First-principles data

formula, space group, functional, result
Sr3ZnIn2, Cmmm, r2SCAN, L* value 82; CIELAB a* 0.00; CIE b* 1; CIELAB chroma C* 1
Pd8Ga2Te, C2/m, r2SCAN, plasma frequency 4.49 eV; root-mean-square Fermi velocity 5.32 ×10⁵ m/s; resistivity–mean free path product (ρλ) 13.8 ×10⁻¹⁶ Ω m²; plasma frequency along the direction where it is lowest 3.68 eV; maximum Drude plasma frequency 4.90 eV; electrical resistivity times electron mean free path (ρ·λ) for transport along the best axis 11.9 ×10⁻¹⁶ Ω m²
ordered Sr₀.₇₅Ca₀.₂₅S, Cmmm, r²SCAN+rVV10, hole effective mass along [001] 0.89 m₀; effective hole mass parallel to a 0.91 m₀; hole effective mass along b 0.92 m₀
Ni₃Al₂B₂, Cmmm, r2SCAN, interband contribution to ε2 at 0.5 eV 24; interband contribution to ε2 at 0.75 eV 26; interband contribution to ε2 at 1 eV 20; interband contribution to ε2 at 1.25 eV 18; interband contribution to ε2 at 1.5 eV 16; interband contribution to ε2 at 2 eV 11
K₄CuNi₃F₁₂, Im3̄m, HSE06, size of the largest magnetic moment inside any nickel atomic sphere 1.75 μ_B; size of the largest magnetic moment inside any copper atomic sphere 0.83 μ_B
Mg₆RhPd₂, P3̄m1, r2SCAN, real part of the relative permittivity at 633 nm -8.1; imaginary part of the dielectric constant at a wavelength of 633 nm 12
CaAgSn₃, Cm, r2SCAN, Ag–Sn nearest-neighbor distance 2.69 Å; smallest tin–tin separation d_min 2.94 Å; Ca–Ag nearest-neighbor distance 3.34 Å
C18H24N6NiS4, C2, r²SCAN+rVV10, EFG tensor eigenvalue Vzz for Ni -16.0 ×10²¹ V/m²; EFG asymmetry parameter η at the Ni site 0.47; absolute value of eQV_zz/h at the nickel nucleus 62.6 MHz; Ni NQR frequency ν_NQR (highest line) 32.5 MHz
TaNbRuPt, Pmmm, r2SCAN, Pt 5d PDOS per atom integrated over occupied states 8.7; band center ε_5d − EF of occupied Pt states -4.24 eV
Sr2Ru2GeSi, P4mm, r2SCAN, Ru–Si nearest-neighbor distance 2.40 Å; Ru–Ge nearest-neighbor distance 2.48 Å; Sr–Ru nearest-neighbor distance 3.15 Å
Na₂Zn₂(C₂O₄)₃·2H₂O, P2₁/c, r²SCAN+rVV10, formation enthalpy -1.4 eV per atom
Ca₂PdGe, Amm2, r2SCAN, unscreened Drude plasma frequency ħω_p 3.51 eV; lowest principal unscreened plasma frequency 2.08 eV; ħω of the lowest plasmon 6.65 eV; Q_LSP (−ε′/ε″) at 633 nm 0.07; solar absorptance of an opaque sample 53 %; light transmittance τv of a 10 nm layer 40 %
MgHfPt₆, P4/mmm, r2SCAN, second-order elastic constant C11 328 GPa; second-order elastic constant C12 173 GPa; second-order elastic constant C13 179 GPa; second-order elastic constant C33 321 GPa; second-order elastic constant C44 121 GPa; second-order elastic constant C66 116 GPa
Na₃Sr₂F₇, I4/mmm, HSE06, calculated energy band gap 6.0 eV
AgIn₃Se₅, P1, r²SCAN+rVV10, electron effective mass at 17° from [11̄1̄] 0.14 m₀; effective mass of electrons in the plane perpendicular to that direction 0.12 m₀
IrPSe, Pca2₁, r²SCAN shifted to the HSE06 gap, na(589 nm) 3.96; refractive index nb at 589 nm 4.07; index of refraction for c-polarized light (589 nm) 3.94
TlRe3Se4Cl2, P-1, r²SCAN+rVV10, E_above_hull 0.0 meV/atom; atomization energy per atom 4.70 eV per atom; calculated density 8.09 g/cc; spin-orbit-corrected formation energy per atom -0.684 eV per atom
La₄Ti₉Si₄O₃₀, C2/m, r²SCAN+U, formation enthalpy -3.4 eV per atom
Rb₂Th(SH)₂S₂, C2/m, r²SCAN+rVV10 shifted to the HSE06 gap, optical absorption edge at 1 μm⁻¹ (direct transitions only) 3.83 eV; calculated onset energy in excess of the band gap Eg 0.39 eV; optical absorption edge at 10 μm⁻¹ (direct transitions only) 4.00 eV; coefficient of direct absorption for 589 nm light 0.00 per μm; η_max of an ideal 0.5 μm thick solar cell (direct transitions only) 0.3 %
Y₂CO, C2/c, r2SCAN, density of states at the Fermi energy 0.044 per eV per atom
Sr₂HgO₂At₂, C2/m, r²SCAN+rVV10, Hg 5d PDOS per atom integrated over occupied states 9.7; occupied Hg 5d band center relative to the valence band maximum -6.32 eV; O 2p PDOS per atom integrated over occupied states 5.3; occupied O 2p band center relative to the valence band maximum -2.18 eV; At 6p PDOS per atom integrated over occupied states 5.7; occupied At 6p band center relative to the valence band maximum -1.60 eV
Mn(SCN)2, C2/m, r²SCAN+rVV10, EFG tensor eigenvalue Vzz for N -3.11 ×10²¹ V/m²; EFG asymmetry parameter η at the N site 0.07; absolute value of eQV_zz/h at the nitrogen nucleus 1.54 MHz; N NQR frequency ν_NQR (highest line) 1.18 MHz; EFG tensor eigenvalue Vzz for S 20.4 ×10²¹ V/m²; EFG asymmetry parameter η at the S site 0.03
Li₂Pd₂Cd₂InSn, P4̄m2, r2SCAN, wavelength of the reflectance dip 580 nm; reflectivity at the bottom of the spectral dip 44 %
Nb₆RhSn, Pm3̄, r2SCAN, electronic density of states N(EF) with SO coupling 1.37 per eV per atom